Computed values

Formula & Case & Method & Remark & Result \\
\hline
ligand-exchange channel of the gas-phase Ti(CH$_3$)Cl$_3$ + SiH$_3$N(CH$_3$)$_2$ reaction leading to Ti(N(CH$_3$)$_2$)Cl$_3$ + SiH$_3$CH$_3$ & - & transition-state theory with Eckart tunneling on ωB97M-V//ωB97X-D3(BJ) & not checked against measurements & log10 P$_{rxn}$ (per collision, T = 100 °C, high-pressure limit) -17.8; log10 P$_{rxn}$ (per collision, T = 200 °C, high-pressure limit) -15.8; log10 P$_{rxn}$ (per collision, T = 300 °C, high-pressure limit) -14.4; log10 P$_{rxn}$ (per collision, T = 400 °C, high-pressure limit) -13.4 \\
gas-phase reaction between ReCl$_5$ and CH$_3$ yielding ReCl$_4$ and CH$_3$Cl by abstraction & - & transition-state theory with Eckart tunneling on ωB97M-V//ωB97X-D3(BJ) & not checked against measurements; strong spin-orbit coupling is left out & log10 P$_{rxn}$ (per collision, T = 100 °C, high-pressure limit) -4.1; log10 P$_{rxn}$ (per collision, T = 200 °C, high-pressure limit) -3.9; log10 P$_{rxn}$ (per collision, T = 300 °C, high-pressure limit) -3.7; log10 P$_{rxn}$ (per collision, T = 400 °C, high-pressure limit) -3.5 \\
protolytic cleavage of a ligand from TaI$_5$ by CH$_3$CH(CH$_3$)OH yielding Ta(CH$_3$CH(CH$_3$)O)I4 and HI in the gas phase & - & transition-state theory with Eckart tunneling on ωB97M-V//ωB97X-D3(BJ) & this method missed its lab check on rates; overstated, as the saddle lies below the reactants & log10 P$_{rxn}$ (per collision, T = 100 °C, high-pressure limit) -3.8; log10 P$_{rxn}$ (per collision, T = 200 °C, high-pressure limit) -4.4; log10 P$_{rxn}$ (per collision, T = 300 °C, high-pressure limit) -4.7; log10 P$_{rxn}$ (per collision, T = 400 °C, high-pressure limit) -4.9 \\
the gas-phase protolysis Rh(MeCp)(chd) + CH3OH → Rh(CH3O)(chd) + MeCpH & MeCpH: 1-methylcyclopentadiene, chd: 1,3-cyclohexadiene & transition-state theory with Eckart tunneling on ωB97M-V//ωB97X-D3(BJ) & this method missed its lab check on rates & log10 P$_{rxn}$ (per collision, T = 100 °C, high-pressure limit) -24.1; log10 P$_{rxn}$ (per collision, T = 200 °C, high-pressure limit) -19.8; log10 P$_{rxn}$ (per collision, T = 300 °C, high-pressure limit) -17.1; log10 P$_{rxn}$ (per collision, T = 400 °C, high-pressure limit) -15.3 \\
the gas-phase ligand exchange Co(CH2CHCH2)(CO)3 + SiCl4 → CoCl(CO)3 + SiCl3CH2CHCH2 & - & transition-state theory with Eckart tunneling on ωB97M-V//ωB97X-D3(BJ) & not checked against measurements; needs a change of spin, so may be far slower; another path, which needs no crossing of spins, may set the rate & log10 reaction probability per collision (100 °C, triplet channel, high-pressure limit) -22.1; log10 reaction probability per collision (200 °C, triplet channel, high-pressure limit) -18.3; log10 reaction probability per collision (300 °C, triplet channel, high-pressure limit) -15.7; log10 reaction probability per collision (400 °C, triplet channel, high-pressure limit) -14.0 \\
ligand redistribution W(CH$_3$)$_3$Br$_2$(g) + Al(CH$_3$)$_3$(g) → W(CH$_3$)$_4$Br(g) + Al(CH$_3$)$_2$Br(g) & - & transition-state theory with Eckart tunneling on ωB97M-V//ωB97X-D3(BJ) & not checked against measurements; overstated, as the saddle lies below the reactants; strong spin-orbit coupling is left out & log10 P$_{rxn}$ (per collision, T = 100 °C, high-pressure limit) -5.0; log10 P$_{rxn}$ (per collision, T = 200 °C, high-pressure limit) -5.1; log10 P$_{rxn}$ (per collision, T = 300 °C, high-pressure limit) -5.2; log10 P$_{rxn}$ (per collision, T = 400 °C, high-pressure limit) -5.2 \\